Computed values

BaMgInSn2 (I-4m2) / r2SCAN / field gradient Vzz (Ba): 4.36 ×10²¹ V/m² / field gradient's asymmetry (Ba): 0.00 / quadrupole coupling size (Ba): 24.9 MHz / highest NQR line (Ba): 12.4 MHz / field gradient Vzz (Mg): -0.44 ×10²¹ V/m² / field gradient's asymmetry (Mg): 0.00
SrIr2P2 (P3221) / r2SCAN / field gradient Vzz (Sr): -3.13 ×10²¹ V/m² / field gradient's asymmetry (Sr): 0.95 / quadrupole coupling size (Sr): 23.1 MHz / highest NQR line (Sr): 3.55 MHz / field gradient Vzz (P): -2.66 ×10²¹ V/m² / field gradient's asymmetry (P): 0.30
monoclinic Ge2 Pd1 Ti2 (C2/m, #12) / r2SCAN / field gradient Vzz (Pd): -2.46 ×10²¹ V/m² / field gradient's asymmetry (Pd): 0.32 / quadrupole coupling size (Pd): 39.3 MHz / highest NQR line (Pd): 11.6 MHz
monoclinic Ag1 At1 In2 Te3 (Cm, #8) / r2SCAN+rVV10 / field gradient Vzz (Ag): -4.67 ×10²¹ V/m² / field gradient's asymmetry (Ag): 0.96 / field gradient Vzz (At): 116 ×10²¹ V/m² / field gradient's asymmetry (At): 0.62
triclinic Ca1 Na2 O7 P2 (P-1, #2) / r2SCAN / field gradient Vzz (Ca): 1.29 ×10²¹ V/m² / field gradient's asymmetry (Ca): 0.97 / quadrupole coupling size (Ca): 1.27 MHz / highest NQR line (Ca): 0.245 MHz
CrNiAl12 (Amm2) / r2SCAN / field gradient Vzz (Cr): -1.62 ×10²¹ V/m² / field gradient's asymmetry (Cr): 0.06 / quadrupole coupling size (Cr): 5.89 MHz / highest NQR line (Cr): 2.94 MHz / field gradient Vzz (Ni): -1.42 ×10²¹ V/m² / field gradient's asymmetry (Ni): 0.26
ZrSnSe3S (Pmn21) / r2SCAN+rVV10 / field gradient Vzz (S): -8.55 ×10²¹ V/m² / field gradient's asymmetry (S): 0.63 / quadrupole coupling size (S): 14.3 MHz / highest NQR line (S): 7.64 MHz
Sr4Al6WO16 (I-43m) / r2SCAN / field gradient Vzz (Sr): 7.74 ×10²¹ V/m² / field gradient's asymmetry (Sr): 0.00 / quadrupole coupling size (Sr): 57.1 MHz / highest NQR line (Sr): 9.52 MHz / field gradient Vzz (Al): 1.43 ×10²¹ V/m² / field gradient's asymmetry (Al): 0.00
tetragonal Al8 Mn4 U1 (I4/mmm, #139) / r2SCAN / field gradient Vzz (Mn): -5.85 ×10²¹ V/m² / field gradient's asymmetry (Mn): 0.32 / quadrupole coupling size (Mn): 46.6 MHz / highest NQR line (Mn): 13.7 MHz
triclinic Nb1 P2 S6 (P1, #1) / r2SCAN+rVV10 / field gradient Vzz (Nb): 8.57 ×10²¹ V/m² / field gradient's asymmetry (Nb): 0.27 / quadrupole coupling size (Nb): 66.3 MHz / highest NQR line (Nb): 11.0 MHz
monoclinic Ag5 O4 Te1 (C2/m, #12) / r2SCAN / field gradient Vzz (Te): -32.4 ×10²¹ V/m² / field gradient's asymmetry (Te): 0.35
tetragonal Ni1 Zn4 (I4/m, #87) / r2SCAN / field gradient Vzz (Ni): 0.24 ×10²¹ V/m² / field gradient's asymmetry (Ni): 0.00 / quadrupole coupling size (Ni): 0.947 MHz / highest NQR line (Ni): 0.473 MHz / field gradient Vzz (Zn): 2.80 ×10²¹ V/m² / field gradient's asymmetry (Zn): 0.85
Ni2PtUO8 (Cmmm) / r2SCAN+U / field gradient Vzz (Ni): -0.59 ×10²¹ V/m² / field gradient's asymmetry (Ni): 0.49 / quadrupole coupling size (Ni): 2.31 MHz / highest NQR line (Ni): 1.20 MHz
monoclinic C32H32N2O4Zn (C2, #5) / r2SCAN+rVV10 / field gradient Vzz (N): -4.54 ×10²¹ V/m² / field gradient's asymmetry (N): 0.60 / quadrupole coupling size (N): 2.24 MHz / highest NQR line (N): 2.02 MHz / field gradient Vzz (Zn): -5.71 ×10²¹ V/m² / field gradient's asymmetry (Zn): 0.86
cubic Fe1 Rh7 (Fm-3m, #225) / r2SCAN / field gradient Vzz (Fe): -0.28 ×10²¹ V/m² / field gradient's asymmetry (Fe): 0.00
hexagonal Sb1 Sc6 Sn2 (P-62m, #189) / r2SCAN / field gradient Vzz (Sn): 6.16 ×10²¹ V/m² / field gradient's asymmetry (Sn): 0.00 / field gradient Vzz (Sb): -10.2 ×10²¹ V/m² / field gradient's asymmetry (Sb): 0.00 / quadrupole coupling size (Sb): 134 MHz / highest NQR line (Sb): 40.1 MHz
rhombohedral Ca2 La4 O18 Ti5 (R-3m, #166) / r2SCAN / field gradient Vzz (Ca): -0.30 ×10²¹ V/m² / field gradient's asymmetry (Ca): 0.00 / quadrupole coupling size (Ca): 0.291 MHz / highest NQR line (Ca): 0.062 MHz
hexagonal C2 Ga1 Sb1 Ti4 (P-6m2, #187) / r2SCAN / field gradient Vzz (Ga): -16.0 ×10²¹ V/m² / field gradient's asymmetry (Ga): 0.00 / quadrupole coupling size (Ga): 66.0 MHz / highest NQR line (Ga): 33.0 MHz / field gradient Vzz (C): 0.16 ×10²¹ V/m² / field gradient's asymmetry (C): 0.00
monoclinic At5 In3 Tl2 (C2/m, #12) / r2SCAN+rVV10 / field gradient Vzz (Tl): -0.43 ×10²¹ V/m² / field gradient's asymmetry (Tl): 0.54
tetragonal Co1 Ni1 Ti4 (P4/mmm, #123) / r2SCAN / field gradient Vzz (Co): -1.30 ×10²¹ V/m² / field gradient's asymmetry (Co): 0.00 / quadrupole coupling size (Co): 13.2 MHz / highest NQR line (Co): 2.84 MHz / field gradient Vzz (Ni): -1.28 ×10²¹ V/m² / field gradient's asymmetry (Ni): 0.00
tetragonal Cr1 Fe1 Ga1 Mn1 (I-4m2, #119) / r2SCAN / field gradient Vzz (Cr): -1.42 ×10²¹ V/m² / field gradient's asymmetry (Cr): 0.00 / quadrupole coupling size (Cr): 5.15 MHz / highest NQR line (Cr): 2.57 MHz / field gradient Vzz (Mn): 0.93 ×10²¹ V/m² / field gradient's asymmetry (Mn): 0.00
tetragonal Cu3 La1 O6 Sr2 (P4/mmm, #123) / r2SCAN+U / field gradient Vzz (Sr): 5.96 ×10²¹ V/m² / field gradient's asymmetry (Sr): 0.00 / quadrupole coupling size (Sr): 44.0 MHz / highest NQR line (Sr): 7.33 MHz / field gradient Vzz (La): -14.4 ×10²¹ V/m² / field gradient's asymmetry (La): 0.00
monoclinic Cl6 Ge1 Pb2 (P2_1/c, #14) / r2SCAN+rVV10 / field gradient Vzz (Pb): 7.77 ×10²¹ V/m² / field gradient's asymmetry (Pb): 0.92 / field gradient Vzz (Ge): 1.36 ×10²¹ V/m² / field gradient's asymmetry (Ge): 0.45 / quadrupole coupling size (Ge): 6.44 MHz / highest NQR line (Ge): 1.06 MHz
trigonal Ca2 Rh1 Zn6 (P-3m1, #164) / r2SCAN / field gradient Vzz (Ca): 1.18 ×10²¹ V/m² / field gradient's asymmetry (Ca): 0.00 / quadrupole coupling size (Ca): 1.17 MHz / highest NQR line (Ca): 0.250 MHz / field gradient Vzz (Rh): 0.69 ×10²¹ V/m² / field gradient's asymmetry (Rh): 0.00